{"formula": "Y2O2Se", "sg": "P-3m1, No. 164", "xc": "r2SCAN", "calculated Kane energy parameter of the lowest vertical band-to-band transition [eV]": 0.00}
{"formula": "La2MgTiO6", "sg": "P21/c", "xc": "r2SCAN", "calculated Kane energy parameter of the lowest vertical band-to-band transition [eV]": 0.09}
{"formula": "ThTe2I2", "sg": "C2/m, No. 12", "xc": "r2SCAN", "calculated Kane energy parameter of the lowest vertical band-to-band transition [eV]": 0.05}
{"formula": "MgGe2O5", "sg": "Pbam, No. 55", "xc": "r2SCAN", "calculated Kane energy parameter of the lowest vertical band-to-band transition [eV]": 0.00}
{"formula": "ordered CdGe0.5Si0.5P2", "sg": "I-4, No. 82", "case": "gap: HSE06, wavelength: 589, thickness: 500", "xc": "r2SCAN", "calculated Kane energy parameter of the lowest vertical band-to-band transition [eV]": 0.00}
{"formula": "CsAlS2", "sg": "C2/c, No. 15", "xc": "r2SCAN+rVV10", "calculated Kane energy parameter of the lowest vertical band-to-band transition [eV]": 0.00}
{"formula": "Sc2S3", "sg": "Fddd, No. 70", "case": "gap: G0W0, wavelength: 589, thickness: 500", "xc": "r2SCAN", "calculated Kane energy parameter of the lowest vertical band-to-band transition [eV]": 0.00}
{"formula": "ordered Mg0.2Cd0.8Se", "sg": "I-4, No. 82", "xc": "r2SCAN", "calculated Kane energy parameter of the lowest vertical band-to-band transition [eV]": 10.07}
{"formula": "InS", "sg": "P3m1, No. 156", "xc": "r2SCAN", "calculated Kane energy parameter of the lowest vertical band-to-band transition [eV]": 2.50}
{"formula": "elpasolite Rb2KGaF6", "sg": "Fm-3m", "xc": "r2SCAN", "calculated Kane energy parameter of the lowest vertical band-to-band transition [eV]": 0.00}
{"formula": "double perovskite Sr2MgWO6", "sg": "I4/m, No. 87", "case": "gap: own, wavelength: 532, thickness: 500", "xc": "r2SCAN", "calculated Kane energy parameter of the lowest vertical band-to-band transition [eV]": 0.00}
{"formula": "rock-salt MgS", "sg": "Fm-3m", "xc": "r2SCAN", "calculated Kane energy parameter of the lowest vertical band-to-band transition [eV]": 15.66}
{"formula": "Sr2AuSb", "sg": "Fm-3m", "xc": "r2SCAN+rVV10", "calculated Kane energy parameter of the lowest vertical band-to-band transition [eV]": 7.90}
{"formula": "CuV2O6", "sg": "P-1, No. 2", "xc": "r2SCAN+U", "calculated Kane energy parameter of the lowest vertical band-to-band transition [eV]": 0.10, "calculated optical absorption edge minus bandgap [eV]": 0.49, "optical birefringence at 589 nm": 0.361, "real part of the complex refractive index at 589 nm": 2.62}
{"formula": "KInTe2", "sg": "I-42d, No. 122", "xc": "r2SCAN+rVV10", "calculated Kane energy parameter of the lowest vertical band-to-band transition [eV]": 1.71}